Calculations on a Cu–vacancy defect pair (Cu_Zn–V_Zn) in wurtzite ZnO [P63mc, no. 186] (charge +1, spin 2, about C1 symmetry, nucleus: O with 1 Cu at 1.90 Å and 3 Zn at 2.01 to 2.03 Å, 1.9 Å from the atom with the most spin, mean of 2 alike) with HSE06 hybrid DFT (remark: the ground state is unsure; sensitive to the k-mesh) yield a p-orbital spin population in the atom's PAW sphere of 0.190 electrons. With HSE06 hybrid DFT, we obtain for a Sn–vacancy defect pair (Sn_Hf–V_O) in m-HfO2 (charge +1, spin 1/2, on the O site with 3 Hf at a mean 2.08 Å, about C1 symmetry, nucleus: O with 4 Hf at 2.10 to 2.34 Å, 4.15 Å from the atom with the most spin) (remark: this charge is never the stable one) a p-orbital spin population in the atom's PAW sphere of 0.010 electrons. Calculations on a N–P defect pair (N_O–P_Si) in alpha-quartz SiO2 [P3221, no. 154] (charge -1, spin 1/2, about C1 symmetry, nucleus: N with 1 P at 1.56 Å and 1 Si at 1.63 Å, part of the defect, 1.56 Å from the atom with the most spin) with HSE06 hybrid DFT (remark: this charge is never the stable one) yield a p-orbital spin population in the atom's PAW sphere of 0.029 electrons. With HSE06 hybrid DFT, we obtain for a Ge–O defect pair (Ge_Si–O_N) in β-Si3N4 [P63/m, no. 176] (charge 0, spin 1/2, on the N site with 3 Si at a mean 1.73 Å, about Cs symmetry, nucleus: N with 2 Si at 1.72 Å and 1 Ge at 1.84 Å, 1.84 Å from the atom with the most spin) (remark: this charge is never the stable one) a p-orbital spin population in the atom's PAW sphere of 0.094 electrons. With HSE06 hybrid DFT, we obtain for interstitial H (H_i) in α-quartz GeO2 [P3121, no. 152] (charge 0, spin 1/2, about C1 symmetry, nucleus: O with 1 H at 0.98 Å and 1 Ge at 1.78 Å, 2.24 Å from the atom with the most spin) (remark: this charge is never the stable one) a p-orbital spin population in the atom's PAW sphere of 0.061 electrons. Calculations on an Al vacancy (V_Al) in theta-Al2O3 (charge 0, spin 3/2, on the Al site with 4 O at a mean 1.77 Å, about C2 symmetry, nucleus: O with 3 Al at 1.80 to 1.93 Å, 3.06 Å from the atom with the most spin, mean of 2 alike) with HSE06 hybrid DFT (remark: the ground state is unsure) yield a p-orbital spin population in the atom's PAW sphere of 0.414 electrons. With HSE06 hybrid DFT, we obtain for a N vacancy (V_N) in w-AlN (charge +2, spin 1/2, about C3v symmetry, nucleus: N with 4 Al at 1.84 to 1.91 Å, 1.84 Å from the atom with the most spin, mean of 3 alike) a p-orbital spin population in the atom's PAW sphere of 0.021 electrons. Calculations on Tc substituting for Ga in InGaZnO₄ [P2/m, No. 10] (Ga and Zn ordered in rows, charge +3, spin 1/2, about Cs symmetry, nucleus: O with 1 Tc at 1.78 Å and 2 Zn at 2.12 Å, 1.78 Å from the atom with the most spin) with HSE06 hybrid DFT yield a p-orbital spin population in the atom's PAW sphere of 0.102 electrons. Calculations on a C–vacancy defect pair (C_O–V_O) in baddeleyite (ZrO2) (charge +1, spin 1/2, on the O site with 4 Zr at a mean 2.21 Å and the O site with 3 Zr at a mean 2.09 Å, about C1 symmetry, nucleus: O with 4 Zr at 2.14 to 2.34 Å, 2.67 Å from the atom with the most spin) with HSE06 hybrid DFT (remark: this charge is never the stable one) yield a p-orbital spin population in the atom's PAW sphere of 0.048 electrons. With HSE06 hybrid DFT, we obtain for a F–vacancy defect pair (F_O–V_N) in sinoite (Si2N2O) (charge +1, spin 1/2, about C1 symmetry, nucleus: O with 2 Si at 1.60 to 1.64 Å, 3.82 Å from the atom with the most spin) (remark: this charge is never the stable one) a p-orbital spin population in the atom's PAW sphere of 0.025 electrons. Calculations on interstitial N in HfZrO4 [Pc] (polar orthorhombic phase, Hf and Zr in alternate (001) planes, charge -2, spin 1/2, about C1 symmetry, nucleus: N with 1 O at 2.05 Å, 2 Zr at 2.11 to 2.27 Å and 2 Hf at 2.11 to 2.46 Å, part of the defect and with the most spin) with HSE06 hybrid DFT (remark: this charge is never the stable one) yield a p-orbital spin population in the atom's PAW sphere of 0.438 electrons. With HSE06 hybrid DFT, we obtain for a F–H defect pair (F_i–H_i) in wurtzite GaN [P63mc, no. 186] (charge +1, spin 1/2, about C1 symmetry, nucleus: N with 1 H at 1.02 Å and 2 Ga at 1.89 to 1.90 Å, with the most spin) (remark: a lower, rearranged state exists) a p-orbital spin population in the atom's PAW sphere of 0.550 electrons.